Simulation summary

Calculations on Na_C in 3C-silicon carbide (1×10²⁰ cm⁻³ defects in the +3 charge state, Na displaced from the lattice site on relaxation, without phonon–carrier scattering) with r2SCAN + T-matrix and Boltzmann transport (remark: this method missed its lab check on dopants that give free carriers; the defect's scattering is probably a little low; rough, as an atom is too loosely held to be harmonic) yield a mean phonon-defect scattering rate (2 THz) of 620 ns⁻¹, a mean phonon-defect scattering rate (3 THz) of 24 ns⁻¹, a mean phonon-defect scattering rate (4 THz) of 17 ns⁻¹, a mean phonon-defect scattering rate (6 THz) of 41 ns⁻¹, a mean phonon-defect scattering rate (8 THz) of 160 ns⁻¹ and a mean phonon-defect scattering rate (12 THz) of 150 ns⁻¹. With PBEsol (partly with r2SCAN force constants) + T-matrix and Boltzmann transport, we obtain for P_Si in beta-silicon nitride (space group P6_3/m) (1E20 defects/cm3 of charge -1, P shifted off its lattice site (interstitial-like, adjacent vacancy), phonon scattering by carriers not included) (remark: the same calculation in r2SCAN missed its lab check on dopants that give free carriers; the defect's scattering is probably a little low; this method makes the pure crystal's conductivity far too high) a mean phonon-defect scattering rate (2 THz) of 0.78 ns⁻¹, a mean phonon-defect scattering rate (3 THz) of 7.4 ns⁻¹, a mean phonon-defect scattering rate (4 THz) of 10 ns⁻¹, a mean phonon-defect scattering rate (6 THz) of 130 ns⁻¹, a mean phonon-defect scattering rate (8 THz) of 140 ns⁻¹ and a mean phonon-defect scattering rate (12 THz) of 120 ns⁻¹. With HSE06 (partly with r2SCAN force constants) + T-matrix and Boltzmann transport, we obtain for Al on Zn's site in wurtzite ZnO (space group P63mc) (charge +1, no free-carrier scattering, 1e20 defects/cm³) (remark: the same calculation in r2SCAN missed its lab check on dopants that give free carriers; the defect's scattering is probably a little low) a mean phonon-defect scattering rate (1.5 THz) of 0.96 ns⁻¹, a mean phonon-defect scattering rate (2 THz) of 2.6 ns⁻¹, a mean phonon-defect scattering rate (3 THz) of 14 ns⁻¹ and a mean phonon-defect scattering rate (4 THz) of 36 ns⁻¹. With r2SCAN + T-matrix and Boltzmann transport, we obtain for Cl on O's site in β-Ga2O3 (space group C2/m) (threefold (two octahedral Ga neighbors) O site, charge +1, no free-carrier scattering, 1e20 defects/cm³) (remark: this method missed its lab check on dopants that give free carriers; the defect's scattering is probably a little low; the longest shear waves are probably too slow) a mean phonon-defect scattering rate (1 THz) of 0.15 ns⁻¹.